Simulation summary

| Formula | Space group | Case | Theory | Electronic density of states near the Fermi level (within about 0.4 eV) [states/eV per atom] |
|---|---|---|---|---|
| MoSi2-type Cr2Al | - | Re_{Cr}, 1 in 18 | AM05 | 0.775 |
| V3C | Cmcm | Ta_{V} (15-fold site), 1 in 18 | DFT (r2SCAN) | 0.511 |